DFT results

- Sc2HfCu (P4/mmm), +1% uniaxial strain along [001], other dimensions held: HSE06 computed energy band gap 0.0 eV
- GaAlN2 (Pmmn), at 8 GPa: HSEsol computed energy band gap 3.7 eV
- orthorhombic Pb₄SSe₂Te (Pmm2, orthorhombic): r2SCAN E_form -0.6 eV per atom
- α-Ta2C (P-3m1), +1.6% biaxial strain in the (11-20) plane: HSE06 N(E) within ~0.2 eV of EF 0.199 states/eV per atom, total energy per atom referenced to zero strain 11.14 meV per atom, average in-plane stress (tensile positive) 8.195 GPa
- monoclinic Sn₂Pb₂Se₂STe (Cm, monoclinic), under biaxial strain of +3% in the (001) plane, other dimensions fixed: HSE06 (remark: doubtful: the cells may differ in a second way, such as a distortion that only some of them made, so their differences needn't come from the stated change) lowest optical-branch frequency at the BZ center (negative for an imaginary mode) 14.79 cm-1
- tetragonal VGeSi (I4mm, tetragonal): PET-OMAD-S (machine-learned potential) bulk modulus B0 158 GPa
- tetragonal Al₂AgV (P4/mmm, tetragonal): WC (remark: doubtful) avg. Fermi velocity vF 3.796 10⁵ m/s
- tetragonal Cd₅S₂Se₂Te (I-4m2, tetragonal): r2SCAN atomic volume 29 Å^3/atom
- NaBr (P42/mnm): HSE06 computed energy band gap 5.4 eV; vs experiment: NaBr (Fm-3m): band gap = 7.4 eV
- trigonal PtNa₂O₂ (P-3m1, trigonal), using the Na₂NiO₂ cell parameters: TASK computed energy band gap 0.0 eV
- hexagonal V₂ZrHf₃N₆ (P-6m2, hexagonal): PBEsol bulk modulus B0 283 GPa
- monoclinic ZnHg₃S₃Te (Pm, monoclinic), using the Cd₃ZnS₃Te cell parameters: r²SCAN+rVV10 (remark: doubtful: the gap is so narrow that the bands may be crossed or inverted) computed energy band gap 0.1 eV
- tetragonal TlPdMg₄ (I422, tetragonal): LDA bulk modulus B0 61 GPa
- orthorhombic NbSn₂ScO₆ (Amm2, orthorhombic): r2SCAN E_form -2.5 eV per atom
- tetragonal Pb₄F₄I₃Br (I4mm, tetragonal): r²SCAN+rVV10 average electron effective mass 0.39 m0
- monoclinic Al₂InNAs₂ (Cm, monoclinic): MACE-MPA-0 (machine-learned potential) (remark: doubtful: it relaxed to a cell whose proportions differ from the given one's by over 8%; without LO-TO splitting) top zone-centre optical mode 571 cm-1